r2SCAN run on Li4H (01-18) (R-3m, #166) (remark: perhaps lowered by a distortion) finished: surface energy = 0.44 J/m2
r2SCAN run on HfZrCo2Sb2 (P-4m2), (210) surface, no spin (remark: may be polar) finished: surface energy = 2.12 J/m2
r2SCAN run on SrIr2As2 (100) (P4/nmm, #129) finished: surface energy = 0.70 J/m2
r2SCAN run on Sc5SiS4 (001) (I4/m, #87) finished: surface energy = 0.69 J/m2
r2SCAN run on ordered Sn0.25Ge0.25Si0.5 (201) (Pna2_1, #33) finished: surface energy = 1.07 J/m2
r2SCAN run on Al2H3F3 (010) (P1, #1) finished: surface energy = 0.82 J/m2
r2SCAN run on CsAlO2 (111) (Fd-3m, #227) finished: surface energy = 0.96 J/m2
r2SCAN run on ErGa6 (P4/nbm), (100) surface finished: surface energy = 0.82 J/m2
r2SCAN run on Ti2TaB4 (107) (Imm2, #44) finished: surface energy = 3.40 J/m2
r2SCAN run on Zr5Ge3 (10-12) (P6_3/mcm, #193) finished: surface energy = 1.78 J/m2
r2SCAN run on ReRuOs (Ama2), (113) surface finished: surface energy = 3.54 J/m2
r2SCAN run on YSc2Zr2N5 (10-17) (R3m, #160) finished: surface energy = 1.76 J/m2
r2SCAN run on HfTaCN (01-18) (R-3m, #166) finished: surface energy = 1.62 J/m2
r2SCAN run on Cs2Te2S (001) (Pnma, #62) finished: surface energy = 0.15 J/m2
r2SCAN+rVV10 run on Cs3AsTe3 (10-11) (R3m, #160) (remark: may be polar) finished: surface energy = 0.35 J/m2
r2SCAN run on Ta4Ga2C (Fd-3m), (111) surface finished: surface energy = 2.25 J/m2
r2SCAN run on TlLaSn3Se5 (0001) (R3m, #160) (remark: may be polar) finished: surface energy = 0.59 J/m2
r2SCAN run on Nb2B (P42/mnm), (210) surface finished: surface energy = 2.34 J/m2
r2SCAN run on OsIrGeP3 (001) (Pm, #6) finished: surface energy = 1.83 J/m2
r2SCAN run on Y2NiZn (Fm-3m), (110) surface, no spin finished: surface energy = 1.12 J/m2
r2SCAN run on NiPd3Si4 (012) (P2_1/m, #11), treated as non-magnetic finished: surface energy = 1.29 J/m2
r2SCAN+rVV10 run on WB2S4 (01-16) (P3m1, #156) (remark: may be polar) finished: surface energy = 0.92 J/m2
r2SCAN+rVV10 run on ZnB2Se4 (001) (Pban, #50) finished: surface energy = 0.11 J/m2
r2SCAN run on Zr4BeB7 (P-6m2), (20-21) surface finished: surface energy = 2.91 J/m2
r2SCAN run on Zr3Ru2CuIn3 (20-21) (P-62m, #189) finished: surface energy = 1.60 J/m2
r2SCAN+rVV10 run on BaSn3S4 (111) (Pm, #6) finished: surface energy = 0.46 J/m2
r2SCAN run on Lu5Zr2TiN8 (C2/m), (100) surface finished: surface energy = 1.41 J/m2
r2SCAN run on LiBaAgSiTe4 (I-4), (001) surface finished: surface energy = 0.33 J/m2
r2SCAN run on SrNbO3 (Imma), (130) surface finished: surface energy = 1.36 J/m2
r2SCAN run on AuHg2 (211) (I4/mcm, #140) (remark: perhaps lowered by a distortion) finished: surface energy = 0.38 J/m2
r2SCAN run on PtGe2 (110) (Pnnm, #58) finished: surface energy = 0.99 J/m2
r2SCAN run on Tl2CuAuGe2Te6 (100) (C2/c, #15) finished: surface energy = 0.16 J/m2